Simulation summary

* Co5In2Ni intermetallic (R3m, #160), -1% equibiaxial strain in (10-10): HSE06 hybrid DFT computed band-gap energy 0.00 eV
* PrAgAl3 intermetallic (I4mm, #107), +1.5% biaxial strain parallel to (100), zero out-of-plane strain: GGA-PBEsol magnetic moment 0.44 μ_B/atom